Simulation summary

Sb$_{4}$S$_{3}$Se$_{3}$ (Pmc2$_{1}$, No. 26), nanosheet, 2L by r²SCAN+D3(BJ) → energy of cleavage 0.50 J/m²
zircon-type scandium orthoarsenate (I4$_{1}$/amd, No. 141) by HSE06 hybrid DFT → G$_{VRH}$ 75.95 GPa, VRH Young's modulus 196.8 GPa, stiffness matrix element C11 265.1 GPa, stiffness matrix element C12 59.72 GPa, stiffness matrix element C13 117.3 GPa, stiffness matrix element C33 368.8 GPa